Task: estimate the r2SCAN meta-GGA result for boundary diffusion of Sn in fcc Rh along the Σ11 (113)[1-10] symmetric tilt boundary (remark: this method missed its lab check).
Answer: segregation energy from its most stable site in bulk Rh (negative if bound) -0.29 eV